Calculated properties

formula	symmetry	case	method	result
Al2InP2As (11-20) surface	P3m1	6.0 Å thick	PBEsol	ionization potential 5.46 eV
NiW	-	(110) film, about 9 Å thick, with Mn for the outermost W	PBE	electron work function 4.32 eV